{"formula": "4H-SiC", "sg": "P63mc", "case": "H_i–Ge_Si center, 4H, k site of the Si sublattice, charge state 0 with S = 1/2, near-Cs symmetry", "xc": "r2SCAN on HSE06 geometries", "remark": "this charge is never the stable one", "net unpaired spin on all carbon atoms combined [electrons]": 0.36, "net unpaired spin on all germanium atoms combined [electrons]": 0.00, "net unpaired spin on all hydrogen atoms combined [electrons]": 0.47, "net unpaired spin on all silicon atoms combined [electrons]": 0.16}